DFT results

Formula & System & Theory & Remark & Result \\
\hline
reduced-density amorphous InGaZnO4 (ρ = 4.75 g cm⁻³) & In atom (neighbours O at 1.99, 2.02, 2.15 and 2.24 Å; nearest metal Ga at 2.90 Å; 2.22 Å from the defect) at an O vacancy (charge +2; the missing O was bonded to 2 In and 1 Ga; nearest metals In at 2.2 Å, Ga at 2.3 Å, Zn at 2.8 Å and In at 3.3 Å) & r2SCAN ΔSCF & not checked against measurements; a learned potential made the glass; includes a lasting rearrangement of the glass; without the cell's charged background, about 0.2 eV higher per unit of positive charge & E_B(In 3d) − ⟨E_B(In 3d, defect-free film)⟩ 0.68 eV \\
amorphous multicomponent oxide with In, Ga and Zn cations in a mole ratio of 1:1:2 & In atom (with a share of the trapped electrons; neighbours O at 2.10, 2.20 and 2.21 Å; nearest metal In at 2.86 Å; 1.7 Å from the defect) at an O vacancy holding one H (charge -1; as H on metal; the missing O was bonded to 1 In, 1 Ga and 2 Zn; nearest metals In at 1.7 Å, In at 2.1 Å, Zn at 2.2 Å, Ga at 2.7 Å and Zn at 3.2 Å) & LAK ΔSCF on r2SCAN geometries & not checked against measurements; a learned potential made the glass; metals trap two of the electrons, and in HSE06 such forms are almost never as stable as charge +1; includes a lasting rearrangement of the glass; without the cell's charged background, about 0.2 eV higher per unit of positive charge & E_B(In 3d) − ⟨E_B(In 3d, defect-free film)⟩ -0.18 eV \\
amorphous InZnO_x (In/Zn = 2/1) & In atom (neighbours O at 2.12, 2.17, 2.17, 2.20, 2.21 and 2.24 Å; nearest metal Zn at 3.02 Å), pristine structure from quench run 1 & HSE06 ΔSCF on r2SCAN geometries & not checked against measurements; a learned potential made the glass & E_B(In 3d) − ⟨E_B(In 3d, defect-free film)⟩ -0.26 eV \\
amorphous In2O3 (a-In2O3) & In atom (with a share of the trapped electrons; neighbours O at 2.07, 2.18, 2.21 and 2.30 Å; nearest metal In at 2.97 Å; 4.66 Å from the defect) at interstitial H (charge -1; as a hydroxyl; nearest metals In at 2.4 Å, In at 2.5 Å, In at 2.6 Å, In at 2.8 Å and In at 3.1 Å) & LAK ΔSCF on r2SCAN geometries & not checked against measurements; a learned potential made the glass; the structure isn't a minimum in HSE06; metals trap two of the electrons, and in HSE06 such forms are almost never as stable as charge +1; includes a lasting rearrangement of the glass; without the cell's charged background, about 0.2 eV higher per unit of positive charge & E_B(In 3d) − ⟨E_B(In 3d, defect-free film)⟩ -0.13 eV \\
amorphous multicomponent oxide with In, Ga and Zn cations in a mole ratio of 5:1:3 & In atom (with a share of the trapped electrons; neighbours O at 2.11, 2.16, 2.25 and 2.41 Å; nearest metal In at 2.87 Å; 3.38 Å from the defect) at interstitial H (charge -1; as a hydroxyl; nearest metals Zn at 2.6 Å, In at 2.8 Å, In at 2.9 Å, In at 3.1 Å and In at 3.1 Å) & HSE06 ΔSCF on r2SCAN geometries & not checked against measurements; a learned potential made the glass; metals trap two of the electrons, and in HSE06 such forms are almost never as stable as charge +1; includes a lasting rearrangement of the glass; without the cell's charged background, about 0.2 eV higher per unit of positive charge & E_B(In 3d) − ⟨E_B(In 3d, defect-free film)⟩ -0.27 eV \\
amorphous multicomponent oxide with In, Ga and Zn cations in a mole ratio of 3:1:2 & In atom (with a share of the trapped electrons; neighbours O at 2.05, 2.10 and 2.15 Å; nearest metal In at 2.81 Å; 3.07 Å from the defect) at interstitial H (charge -1; as a hydroxyl; nearest metals In at 2.6 Å, In at 2.6 Å, Ga at 2.7 Å, Zn at 2.8 Å and In at 3.1 Å) & HSE06 ΔSCF on r2SCAN geometries & not checked against measurements; a learned potential made the glass; it may ionize in a larger cell; metals trap two of the electrons, and in HSE06 such forms are almost never as stable as charge +1; without the cell's charged background, about 0.2 eV higher per unit of positive charge & E_B(In 3d) − ⟨E_B(In 3d, defect-free film)⟩ -0.65 eV \\
amorphous multicomponent oxide with In, Ga and Zn cations in a mole ratio of 5:1:6 & In atom (with a share of the trapped electrons; neighbours O at 2.07, 2.11, 2.16 and 2.29 Å; nearest metal Zn at 2.69 Å; 2.02 Å from the defect) at an O vacancy (charge 0; the missing O was bonded to 2 In and 2 Zn; nearest metals Zn at 1.7 Å, In at 1.8 Å, In at 2.0 Å, Zn at 2.4 Å and Zn at 3.1 Å) & HSE06 ΔSCF on r2SCAN geometries & not checked against measurements; a learned potential made the glass & E_B(In 3d) − ⟨E_B(In 3d, defect-free film)⟩ 0.09 eV \\
amorphous InGaO_x (In/Ga = 3/1) & In atom (with a share of the trapped electrons; neighbours O at 2.10, 2.14, 2.19, 2.21 and 2.32 Å; nearest metal In at 3.00 Å; 2.23 Å from the defect) at an O vacancy (charge 0; the missing O was bonded to 3 In; nearest metals In at 1.8 Å, In at 2.2 Å, In at 2.3 Å, In at 2.8 Å and Ga at 3.8 Å) & r2SCAN ΔSCF & not checked against measurements; a learned potential made the glass & E_B(In 3d) − ⟨E_B(In 3d, defect-free film)⟩ -0.31 eV \\
amorphous Al2O3 on amorphous InGaZnO4 & In atom (bonded to 2 O at 2.15 to 2.18 Å and 1 Al at 2.68 Å; 1.3 Å from the defect's centre; 1.1 Å into the amorphous Al2O3 from the interface) at an O vacancy (charge 0; 2.0 Å into the amorphous Al2O3 from the interface) in a stack & r2SCAN ΔSCF on HSE06 geometries & atoms' shifts narrowly missed their lab check; one small model of the interface; includes a wider rearrangement of the stack; the band offset between the layers probably has the wrong sign; not converged with the cell's size & In 3d XPS peak shift toward higher binding energy from the average position inside the amorphous InGaZnO4 before the defect is introduced 0.17 eV \\
amorphous multicomponent oxide with In, Ga and Zn cations in a mole ratio of 4:2:3 & In atom (with a share of the trapped electrons; neighbours O at 2.07, 2.09, 2.13 and 2.61 Å; nearest metal In at 2.75 Å; 3.02 Å from the defect) at interstitial H (charge -1; as a hydroxyl; nearest metals In at 2.6 Å, In at 2.7 Å, In at 3.0 Å, Zn at 3.0 Å and In at 3.2 Å) & LAK ΔSCF on r2SCAN geometries & not checked against measurements; a learned potential made the glass; metals trap two of the electrons, and in HSE06 such forms are almost never as stable as charge +1; without the cell's charged background, about 0.2 eV higher per unit of positive charge & E_B(In 3d) − ⟨E_B(In 3d, defect-free film)⟩ -0.61 eV \\
amorphous multicomponent oxide with In, Ga and Zn cations in a mole ratio of 10:1:1 & In atom (neighbours O at 2.08, 2.19, 2.23, 2.27 and 2.34 Å; H at 1.84 Å; nearest metal In at 3.25 Å; 1.84 Å from the defect) at interstitial H (charge -1; as H on metal; nearest metals In at 1.8 Å, In at 2.1 Å, In at 2.8 Å, In at 2.8 Å and In at 2.8 Å) & LAK ΔSCF on r2SCAN geometries & not checked against measurements; a learned potential made the glass; usually not the lowest form at this charge; without the cell's charged background, about 0.2 eV higher per unit of positive charge & E_B(In 3d) − ⟨E_B(In 3d, defect-free film)⟩ 0.04 eV \\
amorphous SiO2 on amorphous InGaZnO4 & In atom (bonded to 5 O at 1.98 to 2.24 Å; 0.2 Å into the amorphous SiO2 from the interface) in a stack & PBEsol ΔSCF on HSE06 geometries & atoms' shifts narrowly missed their lab check; one small model of the interface; includes this model's interface dipole & ΔE_B(In 3d) referenced to the average line position inside the a-InGaZnO4 layer 0.30 eV; initial-state contribution to the In 3d core-level shift relative to the mean line inside the amorphous InGaZnO4 0.00 eV; total minus initial-state In 3d core-level shift (both relative to the mean line inside the amorphous InGaZnO4) 0.30 eV \\
amorphous multicomponent oxide with In, Ga and Zn cations in a mole ratio of 2:2:1 & In atom (neighbours O at 2.10, 2.12, 2.13 and 2.19 Å; H at 1.81 Å; nearest metal Zn at 3.11 Å; 1.81 Å from the defect) at interstitial H (charge -1; as H on metal; nearest metals In at 1.8 Å, Ga at 1.9 Å, Zn at 3.3 Å, In at 3.4 Å and In at 3.4 Å) & LAK ΔSCF on r2SCAN geometries & not checked against measurements; a learned potential made the glass; usually not the lowest form at this charge; includes a lasting rearrangement of the glass; without the cell's charged background, about 0.2 eV higher per unit of positive charge & E_B(In 3d) − ⟨E_B(In 3d, defect-free film)⟩ -0.16 eV \\
amorphous In3GaZn2O8 with an amorphous Al2O3 overlayer & In atom (bonded to 5 O at 2.05 to 2.20 Å; 3.5 Å from the defect's centre; 6.6 Å into the amorphous In3GaZn2O8 from the interface) at an O vacancy with added 2 H (charge +4; 5.7 Å into the amorphous In3GaZn2O8 from the interface) in a stack & PBEsol ΔSCF on HSE06 geometries & atoms' shifts narrowly missed their lab check; one small model of the interface; includes a wider rearrangement of the stack; the passivant doesn't stay bonded at the defect; the defect has rebonded away from its first site & In 3d core-level shift relative to the same atom in the defect-free structure 1.38 eV; contribution of initial-state effects to the indium 3d XPS shift compared with the same atom without the defect 1.39 eV; final-state term of ΔE_B(In 3d) relative to the same atom in the defect-free model -0.01 eV \\
amorphous In-Ga-Zn oxide (In:Ga:Zn = 2:1:1) & In atom (neighbours O at 2.05, 2.06, 2.25 and 2.47 Å; H at 1.79 Å; nearest metal In at 3.05 Å; 1.79 Å from the defect) at an O vacancy holding two H (charge 0; as two H on metals; the missing O was bonded to 4 In; nearest metals In at 1.9 Å, In at 2.4 Å, In at 2.6 Å, In at 3.5 Å and In at 3.6 Å) & r2SCAN ΔSCF & not checked against measurements; a learned potential made the glass; includes a lasting rearrangement of the glass & E_B(In 3d) − ⟨E_B(In 3d, defect-free film)⟩ 0.64 eV \\
amorphous multicomponent oxide with In, Ga and Zn cations in a mole ratio of 3:2:1 & In atom (neighbours O at 2.02, 2.16, 2.19, 2.21 and 2.25 Å; nearest metal Ga at 2.96 Å; 2.54 Å from the defect) at an O vacancy (charge +2; the missing O was bonded to 3 In and 1 Ga; nearest metals In at 2.1 Å, In at 2.5 Å, In at 2.5 Å, Ga at 2.8 Å and Ga at 3.7 Å) & LAK ΔSCF on r2SCAN geometries & not checked against measurements; a learned potential made the glass; without the cell's charged background, about 0.2 eV higher per unit of positive charge & E_B(In 3d) − ⟨E_B(In 3d, defect-free film)⟩ 0.21 eV \\